- Th2SiO6 [C2/c]: DFT-r2SCAN mass density 8.47 g/cm^3, signed distance to the hull of all other phases (positive above) 77 meV per atom, cohesive energy E_c 7.47 eV atom⁻¹
- perovskite LaErO3: DFT-r2SCAN mass density 7.90 g/cm^3, signed distance to the hull of all other phases (positive above) 3 meV per atom